Computed values

HSE06 with spin–orbit coupling gives electron transport in KH3PO3F in P2_1/c, monoclinic a Seebeck coefficient (1e+18 cm⁻³ doping, 900 K) of -747 uV/K, a Seebeck coefficient (1e+19 cm⁻³ doping, 900 K) of -549 uV/K, a Seebeck coefficient (1e+20 cm⁻³ doping, 900 K) of -351 uV/K and a Seebeck coefficient (1e+21 cm⁻³ doping, 900 K) of -152 uV/K.
r2SCAN with spin–orbit coupling gives positive charge carriers (holes) in wadeite (K2ZrSi3O9) (remark: The holes are so heavy that they may hop rather than move in bands, which the calculation assumes) a Seebeck coefficient (1e+18 cm⁻³ doping, 900 K) of 867 uV/K, a Seebeck coefficient (1e+19 cm⁻³ doping, 900 K) of 669 uV/K, a Seebeck coefficient (1e+20 cm⁻³ doping, 900 K) of 471 uV/K and a Seebeck coefficient (1e+21 cm⁻³ doping, 900 K) of 272 uV/K.
HSE06 with spin–orbit coupling predicts that electrons in SrGeWO6 in P312 has a Seebeck coefficient (1e+18 cm⁻³ doping, 900 K) of -656 uV/K, a Seebeck coefficient (1e+19 cm⁻³ doping, 900 K) of -458 uV/K, a Seebeck coefficient (1e+20 cm⁻³ doping, 900 K) of -264 uV/K and a Seebeck coefficient (1e+21 cm⁻³ doping, 900 K) of -91 uV/K.
HSE06 with spin–orbit coupling predicts that positive charge carriers (holes) in Sr6Mg7H26 in C2/m, monoclinic has a Seebeck coefficient (1e+18 cm⁻³ doping, 900 K) of 706 uV/K, a Seebeck coefficient (1e+19 cm⁻³ doping, 900 K) of 508 uV/K, a Seebeck coefficient (1e+20 cm⁻³ doping, 900 K) of 309 uV/K and a Seebeck coefficient (1e+21 cm⁻³ doping, 900 K) of 106 uV/K.
HSE06 with spin–orbit coupling gives positive charge carriers (holes) in BaPtTeO6 in P312, trigonal (remark: The holes are so heavy that they may hop rather than move in bands, which the calculation assumes) a Seebeck coefficient (1e+18 cm⁻³ doping, 900 K) of 823 uV/K, a Seebeck coefficient (1e+19 cm⁻³ doping, 900 K) of 625 uV/K, a Seebeck coefficient (1e+20 cm⁻³ doping, 900 K) of 427 uV/K and a Seebeck coefficient (1e+21 cm⁻³ doping, 900 K) of 229 uV/K.
r2SCAN with spin–orbit coupling gives electron transport in Ba2Ta6O15(TeO3)2 in C2/m, monoclinic a Seebeck coefficient (1e+18 cm⁻³ doping, 900 K) of -754 uV/K, a Seebeck coefficient (1e+19 cm⁻³ doping, 900 K) of -556 uV/K, a Seebeck coefficient (1e+20 cm⁻³ doping, 900 K) of -359 uV/K and a Seebeck coefficient (1e+21 cm⁻³ doping, 900 K) of -169 uV/K.
r2SCAN with spin–orbit coupling gives electron transport in C7H9N2NaO6 in P-1, triclinic (remark: The undoped crystal's own electrons and holes change the coefficient by 10 μV/K or more up to 10¹⁹ per cm³ at 900 K, and the second set's often at heavier doping and lower temperature too. Those values hang on the gap, and on giving electrons and holes the same relaxation time. r2SCAN usually makes a gap too narrow. HSE06 gives these bands a gap of 2.17 eV; The electrons are so heavy that they may hop rather than move in bands, which the calculation assumes) a Seebeck coefficient (1e+18 cm⁻³ doping, 900 K) of -54 uV/K, a Seebeck coefficient (1e+19 cm⁻³ doping, 900 K) of -610 uV/K, a Seebeck coefficient (1e+20 cm⁻³ doping, 900 K) of -426 uV/K and a Seebeck coefficient (1e+21 cm⁻³ doping, 900 K) of -228 uV/K.
r2SCAN with spin–orbit coupling predicts that holes in Ba2Zn2P2O in C2/m (remark: The undoped crystal's own electrons and holes change the coefficient by 10 μV/K or more up to 10¹⁸ per cm³ at 900 K, and the second set's often at heavier doping and lower temperature too. Those values hang on the gap, and on giving electrons and holes the same relaxation time. r2SCAN usually makes a gap too narrow. HSE06 gives these bands a gap of 1.61 eV) has a Seebeck coefficient (1e+18 cm⁻³ doping, 900 K) of 725 uV/K, a Seebeck coefficient (1e+19 cm⁻³ doping, 900 K) of 543 uV/K, a Seebeck coefficient (1e+20 cm⁻³ doping, 900 K) of 347 uV/K and a Seebeck coefficient (1e+21 cm⁻³ doping, 900 K) of 159 uV/K.
r2SCAN with spin–orbit coupling gives electron transport in Y4Zr3O12 in P-1, triclinic a Seebeck coefficient (1e+18 cm⁻³ doping, 900 K) of -732 uV/K, a Seebeck coefficient (1e+19 cm⁻³ doping, 900 K) of -534 uV/K, a Seebeck coefficient (1e+20 cm⁻³ doping, 900 K) of -337 uV/K and a Seebeck coefficient (1e+21 cm⁻³ doping, 900 K) of -146 uV/K.
r2SCAN with spin–orbit coupling gives electron transport in Na2HPO4 (disodium hydrogen phosphate) in P2_1/c, monoclinic a Seebeck coefficient (1e+18 cm⁻³ doping, 900 K) of -549 uV/K, a Seebeck coefficient (1e+19 cm⁻³ doping, 900 K) of -352 uV/K and a Seebeck coefficient (1e+20 cm⁻³ doping, 900 K) of -168 uV/K.
r2SCAN with spin–orbit coupling gives positive charge carriers (holes) in moganite (silica) (remark: The holes are so heavy that they may hop rather than move in bands, which the calculation assumes) a Seebeck coefficient (1e+18 cm⁻³ doping, 900 K) of 883 uV/K, a Seebeck coefficient (1e+19 cm⁻³ doping, 900 K) of 685 uV/K, a Seebeck coefficient (1e+20 cm⁻³ doping, 900 K) of 486 uV/K and a Seebeck coefficient (1e+21 cm⁻³ doping, 900 K) of 288 uV/K.
HSE06 with spin–orbit coupling gives electron transport in Cu2CdSiSeS3 in Cm, monoclinic a Seebeck coefficient (1e+18 cm⁻³ doping, 900 K) of -442 uV/K, a Seebeck coefficient (1e+19 cm⁻³ doping, 900 K) of -250 uV/K and a Seebeck coefficient (1e+20 cm⁻³ doping, 900 K) of -101 uV/K.
r2SCAN with spin–orbit coupling gives holes in KCdSb in P4/nmm (remark: The undoped crystal's own electrons and holes change the coefficient by 10 μV/K or more up to 10²⁰ per cm³ at 300 K, up to 10²⁰ at 600 K and up to 10²⁰ at 900 K, and the second set's often at heavier doping and lower temperature too. Those values, of which some even have their sign reversed, hang on the gap, and on giving electrons and holes the same relaxation time. r2SCAN usually makes a gap too narrow. HSE06 gives these bands a gap of 0.14 eV) a Seebeck coefficient (1e+18 cm⁻³ doping, 900 K) of -32 uV/K, a Seebeck coefficient (1e+19 cm⁻³ doping, 900 K) of -27 uV/K, a Seebeck coefficient (1e+20 cm⁻³ doping, 900 K) of 27 uV/K and a Seebeck coefficient (1e+21 cm⁻³ doping, 900 K) of 89 uV/K.
r2SCAN with spin–orbit coupling gives electron transport in AlAs (aluminum arsenide) a Seebeck coefficient (1e+18 cm⁻³ doping, 900 K) of -608 uV/K, a Seebeck coefficient (1e+19 cm⁻³ doping, 900 K) of -410 uV/K, a Seebeck coefficient (1e+20 cm⁻³ doping, 900 K) of -221 uV/K and a Seebeck coefficient (1e+21 cm⁻³ doping, 900 K) of -85 uV/K.
r2SCAN with spin–orbit coupling predicts that positive charge carriers (holes) in HgGa4As4S in R3m, rhombohedral (remark: The undoped crystal's own electrons and holes change the coefficient by 10 μV/K or more up to 10¹⁸ per cm³ at 900 K, and the second set's often at heavier doping and lower temperature too. Those values hang on the gap, and on giving electrons and holes the same relaxation time. r2SCAN usually makes a gap too narrow. HSE06 gives these bands a gap of 1.01 eV) has a Seebeck coefficient (1e+18 cm⁻³ doping, 900 K) of 266 uV/K, a Seebeck coefficient (1e+19 cm⁻³ doping, 900 K) of 391 uV/K, a Seebeck coefficient (1e+20 cm⁻³ doping, 900 K) of 221 uV/K and a Seebeck coefficient (1e+21 cm⁻³ doping, 900 K) of 101 uV/K.
HSE06 with spin–orbit coupling gives electron transport in Rb3HSe2O8 (trirubidium hydrogen diselenate) in C2/c, monoclinic a Seebeck coefficient (1e+18 cm⁻³ doping, 900 K) of -554 uV/K, a Seebeck coefficient (1e+19 cm⁻³ doping, 900 K) of -357 uV/K and a Seebeck coefficient (1e+20 cm⁻³ doping, 900 K) of -172 uV/K.
r2SCAN with spin–orbit coupling gives positive charge carriers (holes) in Mg(H2PO4)2·4H2O in P-1, triclinic (remark: The holes are so heavy that they may hop rather than move in bands, which the calculation assumes) a Seebeck coefficient (1e+18 cm⁻³ doping, 900 K) of 815 uV/K, a Seebeck coefficient (1e+19 cm⁻³ doping, 900 K) of 616 uV/K, a Seebeck coefficient (1e+20 cm⁻³ doping, 900 K) of 418 uV/K and a Seebeck coefficient (1e+21 cm⁻³ doping, 900 K) of 220 uV/K.
r2SCAN with spin–orbit coupling predicts that electron transport in Cd3Te2Se in Cc, monoclinic has a Seebeck coefficient (1e+18 cm⁻³ doping, 900 K) of -341 uV/K and a Seebeck coefficient (1e+19 cm⁻³ doping, 900 K) of -165 uV/K.
r2SCAN with spin–orbit coupling gives holes in As2P in C2/m (remark: The undoped crystal's own electrons and holes change the coefficient by 10 μV/K or more up to 10¹⁸ per cm³ at 900 K, and the second set's often at heavier doping and lower temperature too. Those values hang on the gap, and on giving electrons and holes the same relaxation time. r2SCAN usually makes a gap too narrow. HSE06 gives these bands a gap of 1.47 eV) a Seebeck coefficient (1e+18 cm⁻³ doping, 900 K) of 643 uV/K, a Seebeck coefficient (1e+19 cm⁻³ doping, 900 K) of 489 uV/K, a Seebeck coefficient (1e+20 cm⁻³ doping, 900 K) of 294 uV/K and a Seebeck coefficient (1e+21 cm⁻³ doping, 900 K) of 121 uV/K.
HSE06 with spin–orbit coupling predicts that positive charge carriers (holes) in ZnSb2F8 in C2/m, monoclinic has a Seebeck coefficient (1e+18 cm⁻³ doping, 900 K) of 810 uV/K, a Seebeck coefficient (1e+19 cm⁻³ doping, 900 K) of 611 uV/K, a Seebeck coefficient (1e+20 cm⁻³ doping, 900 K) of 413 uV/K and a Seebeck coefficient (1e+21 cm⁻³ doping, 900 K) of 214 uV/K.
r2SCAN with spin–orbit coupling gives electron transport in CaB6 (calcium hexaboride) in Pm-3m, cubic (remark: The undoped crystal's own electrons and holes change the coefficient by 10 μV/K or more up to 10²⁰ per cm³ at 300 K, up to 10²⁰ at 600 K and up to 10²⁰ at 900 K, and the second set's often at heavier doping and lower temperature too. Those values, of which some even have their sign reversed, hang on the overlap, and on giving electrons and holes the same relaxation time. r2SCAN can close a real gap. HSE06 gives these bands a gap of 0.37 eV) a Seebeck coefficient (1e+18 cm⁻³ doping, 900 K) of 16 uV/K, a Seebeck coefficient (1e+19 cm⁻³ doping, 900 K) of 9 uV/K, a Seebeck coefficient (1e+20 cm⁻³ doping, 900 K) of -49 uV/K and a Seebeck coefficient (1e+21 cm⁻³ doping, 900 K) of -57 uV/K.
HSE06 with spin–orbit coupling predicts that electron transport in NASICON-type magnesium titanium phosphate (remark: The electrons are so heavy that they may hop rather than move in bands, which the calculation assumes) has a Seebeck coefficient (1e+18 cm⁻³ doping, 900 K) of -855 uV/K, a Seebeck coefficient (1e+19 cm⁻³ doping, 900 K) of -657 uV/K, a Seebeck coefficient (1e+20 cm⁻³ doping, 900 K) of -458 uV/K and a Seebeck coefficient (1e+21 cm⁻³ doping, 900 K) of -260 uV/K.
HSE06 with spin–orbit coupling predicts that holes in Na4B2O5 in C2/c (remark: The holes are so heavy that they may hop rather than move in bands, which the calculation assumes) has a Seebeck coefficient (1e+18 cm⁻³ doping, 900 K) of 877 uV/K, a Seebeck coefficient (1e+19 cm⁻³ doping, 900 K) of 679 uV/K, a Seebeck coefficient (1e+20 cm⁻³ doping, 900 K) of 480 uV/K and a Seebeck coefficient (1e+21 cm⁻³ doping, 900 K) of 280 uV/K.
r2SCAN with spin–orbit coupling predicts that positive charge carriers (holes) in SrH4P2O6 in P-1, triclinic (remark: The holes are so heavy that they may hop rather than move in bands, which the calculation assumes) has a Seebeck coefficient (1e+18 cm⁻³ doping, 900 K) of 852 uV/K, a Seebeck coefficient (1e+19 cm⁻³ doping, 900 K) of 654 uV/K, a Seebeck coefficient (1e+20 cm⁻³ doping, 900 K) of 456 uV/K and a Seebeck coefficient (1e+21 cm⁻³ doping, 900 K) of 257 uV/K.
r2SCAN with spin–orbit coupling gives holes in AlN in Fm-3m a Seebeck coefficient (1e+18 cm⁻³ doping, 900 K) of 782 uV/K, a Seebeck coefficient (1e+19 cm⁻³ doping, 900 K) of 584 uV/K, a Seebeck coefficient (1e+20 cm⁻³ doping, 900 K) of 386 uV/K and a Seebeck coefficient (1e+21 cm⁻³ doping, 900 K) of 197 uV/K.
HSE06 with spin–orbit coupling predicts that positive charge carriers (holes) in α-yttrium disilicate in P-1, triclinic (remark: The holes are so heavy that they may hop rather than move in bands, which the calculation assumes) has a Seebeck coefficient (1e+18 cm⁻³ doping, 900 K) of 794 uV/K, a Seebeck coefficient (1e+19 cm⁻³ doping, 900 K) of 596 uV/K, a Seebeck coefficient (1e+20 cm⁻³ doping, 900 K) of 397 uV/K and a Seebeck coefficient (1e+21 cm⁻³ doping, 900 K) of 199 uV/K.
HSE06 with spin–orbit coupling gives electron transport in Ca2GeS4 in Pnma, orthorhombic a Seebeck coefficient (1e+18 cm⁻³ doping, 900 K) of -695 uV/K, a Seebeck coefficient (1e+19 cm⁻³ doping, 900 K) of -497 uV/K, a Seebeck coefficient (1e+20 cm⁻³ doping, 900 K) of -300 uV/K and a Seebeck coefficient (1e+21 cm⁻³ doping, 900 K) of -114 uV/K.
r2SCAN with spin–orbit coupling gives holes in HP-KB3O5 in C2/c (remark: The holes are so heavy that they may hop rather than move in bands, which the calculation assumes) a Seebeck coefficient (1e+18 cm⁻³ doping, 900 K) of 784 uV/K, a Seebeck coefficient (1e+19 cm⁻³ doping, 900 K) of 586 uV/K, a Seebeck coefficient (1e+20 cm⁻³ doping, 900 K) of 387 uV/K and a Seebeck coefficient (1e+21 cm⁻³ doping, 900 K) of 187 uV/K.
r2SCAN with spin–orbit coupling gives positive charge carriers (holes) in cubic cesium cadmium chloride in Pm-3m, cubic a Seebeck coefficient (1e+18 cm⁻³ doping, 900 K) of 765 uV/K, a Seebeck coefficient (1e+19 cm⁻³ doping, 900 K) of 567 uV/K, a Seebeck coefficient (1e+20 cm⁻³ doping, 900 K) of 369 uV/K and a Seebeck coefficient (1e+21 cm⁻³ doping, 900 K) of 180 uV/K.
r2SCAN with spin–orbit coupling gives electrons in Zr2InC MAX phase in P63/mmc (remark: The undoped crystal's own electrons and holes change the coefficient by 10 μV/K or more up to 10²¹ per cm³ at 300 K, up to 10²¹ at 600 K and up to 10²¹ at 900 K, and the second set's often at heavier doping and lower temperature too. Those values, of which some even have their sign reversed, hang on the overlap, and on giving electrons and holes the same relaxation time. r2SCAN can close a real gap. HSE06 gives these bands no gap) a Seebeck coefficient (1e+18 cm⁻³ doping, 900 K) of 12 uV/K, a Seebeck coefficient (1e+19 cm⁻³ doping, 900 K) of 12 uV/K, a Seebeck coefficient (1e+20 cm⁻³ doping, 900 K) of 12 uV/K and a Seebeck coefficient (1e+21 cm⁻³ doping, 900 K) of 10 uV/K.
r2SCAN with spin–orbit coupling gives electron transport in Na4MgSi2Se6 in C2, monoclinic a Seebeck coefficient (1e+18 cm⁻³ doping, 900 K) of -712 uV/K, a Seebeck coefficient (1e+19 cm⁻³ doping, 900 K) of -514 uV/K, a Seebeck coefficient (1e+20 cm⁻³ doping, 900 K) of -318 uV/K and a Seebeck coefficient (1e+21 cm⁻³ doping, 900 K) of -134 uV/K.
r2SCAN with spin–orbit coupling predicts that holes in CdZnTeSe in Cc has a Seebeck coefficient (1e+18 cm⁻³ doping, 900 K) of 637 uV/K, a Seebeck coefficient (1e+19 cm⁻³ doping, 900 K) of 442 uV/K, a Seebeck coefficient (1e+20 cm⁻³ doping, 900 K) of 254 uV/K and a Seebeck coefficient (1e+21 cm⁻³ doping, 900 K) of 106 uV/K.